Simulation summary

Within r2SCAN on HSE06 geometries, F on O's site next to Zn on In's site in bixbyite In2O3 (Ia-3) (charge +1, spin 1/2, on the In site with 6 O at a mean 2.19 Å, about C1 symmetry, nucleus: In with 6 O at 2.17 to 2.22 Å, 2.22 Å from the atom with the most spin) (remark: the isotropic part lacks core polarization) is found to have an isotropic ¹¹⁵In hyperfine coupling a of -78.7 MHz and an axial ¹¹⁵In hyperfine coupling b (A∥ = a + 2b) of -0.32 MHz.